{"formula": "Sc2Rh4ZnAgB", "sg": "I4mm", "xc": "r²SCAN", "ΔE_f [eV per atom]": -0.70}